C2/c Cu6Sn5(100) on P63/mmc Os(0001) was studied in r2SCAN+rVV10, where its work of separation (WoS) equals 3.27 J m-2, its shortest nearest-neighbor distance across the interface equals 2.53 angstrom and its junction contact potential equals -0.89 eV.

Cu(111) on an YF3(010) (β-YF3 structure) substrate was studied in r2SCAN+rVV10, where its interfacial separation equals 2.44 angstrom.

Within r2SCAN+rVV10, RuAl(110) on LaAlO3(10−14) (rhombohedral perovskite structure) is found to have an interfacial separation of 1.61 angstrom.

Within r2SCAN+rVV10, AgAlSe2(110) with a CdGeAs2(110) overlayer, lattice match 3 is found to have an interfacial separation energy per unit area of 0.63 J m-2, a distance between the closest film and substrate atoms of 2.40 angstrom and an interface dipole energy of -0.16 eV.

Within r2SCAN+rVV10, MgSiAs2(001) with a TiO(20-1) overlayer is found to have a shortest nearest-neighbor distance across the interface of 2.23 angstrom and an interface dipole potential of -2.32 eV.

a film of LaTe on β-Ga2O3(001) was studied in r2SCAN with HSE06 band edges (remark: this method failed its lab check), where its n-type SBH equals -0.07 eV and its p-type SBH equals 4.26 eV.

TiRh3 on GaN(0001) was studied in r2SCAN, where its interfacial energy γ equals 0.89 J m-2.

P-4m2 AlInAs2(100) [zincblende (110)] on Fd-3m Ge(110) was studied in r2SCAN+rVV10 with dielectric-dependent hybrid r2SCAN band edges (remark: not checked against measurements), where its valence band lineup (AlInAs2 measured from Ge) equals -0.87 eV and its conduction band lineup (AlInAs2 measured from Ge) equals 0.11 eV.

FeCo(110) with a CaF2(110) overlayer was studied in r2SCAN+rVV10 (remark: this method missed its lab check), where its bulk-crystal DC dielectric constant of the film material in the thickness direction equals 7.05 and its bulk-crystal electronic permittivity of the film material in the film's out-of-plane direction equals 2.20.

Within r2SCAN+rVV10, Cu3VS4(110) with a cubic GaN(110) overlayer is found to have a work of separation (WoS) of 1.13 J m-2, a shortest nearest-neighbor distance across the interface of 1.93 angstrom and an interface dipole potential of 0.28 eV.

Within r2SCAN+rVV10, Tl2PtCl6(100) with a ZrRu(100) overlayer (remark: this method failed a lab check: work of separation) is found to have a work of separation (WoS) of 0.90 J m-2.

Within r2SCAN+rVV10, Pm-3m ScAl3(110) on Ia-3 La2O3(110) (remark: this method failed a lab check: work of separation) is found to have a work of separation (WoS) of 1.83 J m-2.

Within r2SCAN with HSE06 band edges, a film of Sc3CoC4 on c-BN(001) (remark: this method failed its lab check) is found to have an n-type SBH of 3.19 eV and a p-type SBH of 2.59 eV.

PdCoO2(0001) with a Sb2Te(0001) overlayer was studied in r2SCAN+rVV10, where its work of separation (WoS) equals 2.63 J m-2, its shortest nearest-neighbor distance across the interface equals 2.46 angstrom and its junction contact potential equals -0.21 eV.

Ag(111) with a BaF2(111) overlayer was studied in r2SCAN+rVV10 (remark: this method missed its lab check), where its high-frequency relative permittivity ε∞ of the film normal to the interface equals 2.30.

Within r2SCAN+rVV10, AlInAs2(100) [zincblende (110)] with a V(110) overlayer (remark: this method failed a lab check: work of separation) is found to have a work of separation (WoS) of 2.96 J m-2.